Calculated properties

Formula & Symmetry & Case & Method & Remark & Result \\
\hline
clean molybdenum (110) surface & - & reaction Ta(NMe2)5 → Ta(NMe2)4* + NMe2* (dissociative adsorption), slab model with a 1.12 nm² lateral cell & r2SCAN+rVV10 & not checked against measurements & E(product) − E(separated reactants) -3.10 eV; reaction energy at the most stable site found, from separated reactants to product -4.31 eV \\
a free-standing (101) film of 8 cation layers cut from polar orthorhombic (Pca21) HfO2 & - & polar axis c, with 4 H2O taken up on each face per 36 Å² cell & r2SCAN on r2SCAN+rVV10 geometries & not checked against measurements & energy of the parent bulk crystal relative to the bulk monoclinic (P21/c) phase 61.7 meV per cation \\
NiAl & Pm-3m & (4 4 -1) surface, unreconstructed, vicinal to (110), second lowest-energy edge termination in PBEsol at midway chemical potentials, whose least coordinated atom is Ni with 7 neighbours, with 0.5 fewer Al atoms per period than the crystal and its terraces would have & LDA on rescaled PBEsol geometries & not checked against measurements & work function φ 4.91 eV \\
F/NH-terminated amorphous Si$_3$N$_4$ (4.3 F nm⁻², 4.3 NH nm⁻²) & - & reaction SiMe3(NMe2) → SiMe3* + NMe2* (opening one of the surface's Si-N bonds; SiMe3(NMe2) = (dimethylamino)trimethylsilane), 1.16 nm² of surface per supercell & ωB97M-V//r2SCAN+rVV10 & r2SCAN+rVV10 missed its lab check on barriers; its edge-sharing tetrahedra may be unusually reactive; one patch of a glass that a learned potential made; the saddle covers only part of the step; the slab has a lower form & barrier height measured from the adsorbed state 1.03 eV; ΔE‡ relative to the separated reactants 0.20 eV \\
Si-O bond-breaking step in wet etching of low-k OSG (modeled by the Si(CH$_3$)$_3$-OSiH$_3$ cluster) by H$_3$PO$_4$ plus H$_3$O⁺ in water & - & direct reaction with 1 M pre-associated etchant without forming an adduct, 3 extra explicit solvent waters & r2SCAN-D4/SMD//B3LYP-D4 & this method missed its lab check & Gibbs energy of activation at 25 °C taken as the largest increase from the reactants or any preceding minimum 91.1 kJ/mol; log₁₀(k$_{TST}$/s⁻¹) per bond (25 °C, [preassociated etchant] = 1 M) -3.2 \\
O$_2$* → 2 O* on C$_2$H$_5$-precovered Ru(0001) (2.9 C$_2$H$_5$/nm²) & - & slab area 1.02 × 10⁻¹⁴ cm² per cell & r2SCAN+rVV10//rev-vdW-DF2 & the same calculation in rev-vdW-DF2 missed its lab check on clean surfaces' barriers; an adsorbed state may be short-lived; it may split as it lands; the layer rearranges into a higher form than its reference, and a lower one may exist; the search may have missed a lower arrangement of the layer; no saddle, as the path falls straight to the products & top of the proposed energy profile, referenced to the adsorbed reactant 0.32 eV \\
gas-phase reaction Bi(OiPr)3 → Bi(OiPr)2 + OiPr & - & - & PBE0-D3(BJ) & not checked against measurements & BDE at 298 K 265.6 kJ/mol; ΔS of reaction at T = 298 K and p = 1 bar 205 J/(mol K) \\
Al,Nb co-doped antipolar orthorhombic Pbca Hf$_{0.5}$Zr$_{0.5}$O$_2$ with 12.5% Al and 12.5% Nb on the cation sites & - & no applied stress, one SQS realization with cell contents Hf$_{12}$Zr$_{12}$Al$_4$Nb$_4$O$_{64}$ & r²SCAN & not checked against measurements & relative energy with respect to the ferroelectric Pca2_1 phase 36.5 meV per formula unit \\
O interstitial in amorphous In-Ga-Zn-O (In:Ga:Zn = 4:1:1) & - & at a site where it rests at charge 0 as a peroxide ion, with O bonded to Ga at 1.89 Å, In at 2.26 Å, and O bonded to Zn at 1.98 Å, In at 2.21 Å, Ga at 2.21 Å, Fermi level at the conduction band minimum, against ½O2 & r²SCAN & a learned potential made the glass; not checked against measurements, and a related check on crystals missed; one site in one model; includes a lasting rearrangement of the glass & E$_{form}$, charge state -2 -0.70 eV \\
Mo$_3$Al & Pm$\bar{3}$n & oxygen interstitial (O$_\text{i}$), P_O$_2$ = 1 bar, solid solution only, compounds not considered & r2SCAN+rVV10 on rescaled r2SCAN geometries & not checked against measurements & log₁₀ c$_{eq}$ (dissolved O atoms per host atom, T = 100 °C) -3.1; log₁₀ c$_{eq}$ (dissolved O atoms per host atom, T = 400 °C) -3.5; log₁₀ c$_{eq}$ (dissolved O atoms per host atom, T = 800 °C) -3.6 \\
amorphous Al$_2$O$_3$ with 7.2 OH/nm² & - & reaction [C6H6N]* + MoCl5 → Cl* + [C6H6N]MoCl4 at a full inhibitor layer of aniline (bound by aniline + OH* → C6H6N* + H2O; 4.5 per nm²), less one molecule per cell,, 1.11 nm² slab cell, gas phase at 10 Pa & transition-state theory on rev-vdW-DF2//r2SCAN+rVV10 & not checked against measurements; from a constrained structure, not a true saddle; one patch of a glass that a learned potential made; the slab has a lower form; with estimated vibrations & log10 of the net turnover frequency in s⁻¹ at 250 °C, neglecting competing reactions -2.6; log10 of the net turnover frequency in s⁻¹ at 400 °C, neglecting competing reactions -2.6; log10 of the net turnover frequency in s⁻¹ at 550 °C, neglecting competing reactions -2.5 \\
anatase TiO$_2$ co-doped with 1 Sr on Ti and 2 F on O sites per 8 formula units & - & space group P$\bar{4}$2m, lowest-energy configuration sampled, fully relaxed at zero pressure & r2SCAN+rVV10 & not checked against measurements & lattice constant along the shortest axis 3.788 Å; middle lattice parameter 3.788 Å; lattice constant along the longest crystallographic axis 10.514 Å; V per formula unit 37.71 Å^3; maximum displacement from an ideal lattice site 0.88 Å \\
Ti-doped polar orthorhombic HfO$_2$ (Pca2₁) with Ti on 12.5% of cation sites & - & (111) film, +2% biaxial strain, one Hf$_{28}$Ti$_4$O$_{64}$ SQS & LDA & not checked against measurements & cell length a 5.220 Å; lattice parameter b 4.968 Å; lattice parameter c 5.000 Å \\
gas-phase reaction Ti(N(CH3)2)2Cl2 → Ti(CH3NCH2)(N(CH3)2)Cl2 + H & - & - & ωB97M(2)//PBE0-D3(BJ) & not checked against measurements & molar enthalpy of reaction at 298 K 342.3 kJ/mol \\
gaseous Zr(NMe2)2 & - & name: bis(dimethylamido)zirconium & ωB97M-V without VV10//ωB97X-D3(BJ) & not checked against measurements; a ground state's spin is unsure; spin-contaminated & static electronic polarizability (α$_{xx}$ + α$_{yy}$ + α$_{zz}$)/3 23.5 Å^3 \\
mono-Cl-terminated Si(111), one Cl per top-layer Si & - & etch step (*Si)SiCl3 → *SiCl + SiCl2(g) (SiCl2 leaving; once the site has reacted with 2 HCl), periodic surface cell, 1.15 nm² in area & HSE06-D3(BJ)//r2SCAN+rVV10 with a CCSD(T) cluster correction & not checked against measurements; includes the strain of a crowded layer & reaction energy to the adsorbed products, before desorption 0.00 eV \\
amorphous GaZnO_x (Ga/Zn = 2/1) & - & Ga atom (neighbours O at 1.86, 1.88, 1.95 and 2.02 Å; H at 1.74 Å; nearest metal Ga at 2.86 Å; 1.63 Å from the defect) at an O vacancy holding two H (charge +2; as one H on metal and a hydroxyl; the missing O was bonded to 3 Ga; nearest metals Ga at 1.6 Å, Ga at 2.0 Å, Ga at 2.7 Å, Ga at 3.4 Å and Ga at 3.4 Å) & r²SCAN & not checked against measurements; a learned potential made the glass; includes a lasting rearrangement of the glass; without the cell's charged background, about 0.2 eV higher per unit of positive charge; with the core hole its sign may differ & initial-state Ga 1s core-level shift (CLS) from the mean Ga binding energy in the defect-free film 0.61 eV; initial-state ΔBE(Ga 1s) vs. the same atom without the defect 0.18 eV \\
O in place of N in a stack of (010) monoclinic HfO$_2$ between (001) TiN electrodes & - & at a depth of 4.2 Å into the electrode from interface 2, bonded to 6 Ti, 9.4×10¹³ cm⁻² & LAK & one site in one model; not checked against measurements & ΔE$_f$ at the gate-electrode Fermi level, O$_2$ and N$_2$ molecules as references -1.77 eV \\
interstitial F in amorphous In-Zn oxide (In:Zn = 1:1) & - & at a site where it rests at charge -1 as a fluoride ion, with F bonded to In at 2.14 Å, In at 2.29 Å, Fermi level at the conduction band minimum, against ½F2 & HSE06 & a learned potential made the glass; not checked against measurements; one site in one model & E$_{form}$, charge state -1 -3.04 eV \\
an extra Cu atom in amorphous Al3O3N & - & Fermi level at mid-gap & r2SCAN+rVV10 on r2SCAN geometries & not checked against measurements; a learned potential made the glass & lowest-energy charge state 1 e \\
Hf & P6$_3$/mmc & oxygen interstitial (O$_\text{i}$), lowest-energy site, O coordinated by 6 Hf & r²SCAN & - & minimum O-Hf distance 2.24 Å; distance from O to the nearest ideal Hf lattice site 2.23 Å \\
neutral F atom interacting with a neutral Mn atom in vacuum & - & head-on impact, CM-frame energies, lowest electronic state obtained & scalar-relativistic Hartree-Fock & not checked against measurements & closest-approach distance at 1000 eV 0.3904 Å; closest-approach distance at 3000 eV 0.2426 Å \\
amorphous InGaZnO4 (cooled at 270 K/ps) & - & O atom (bonded to 1 Ga and 3 Zn at 1.92 to 2.13 Å), defect-free, quenched sample 5 & LAK on r2SCAN geometries & such values missed their lab check; a learned potential made the glass & C_Q(¹⁷O) 1.12 MHz \\
V_Se in free-standing monolayer 1T-ZrSe$_2$ & - & - & HSE06 & depends on the cell's size; not checked against measurements & energy of formation when neutral, from solid selenium 2.89 eV; E$_f$ (q = 0, Zr-rich) 0.54 eV; E$_f$ (q = 0, Se-rich) 2.89 eV \\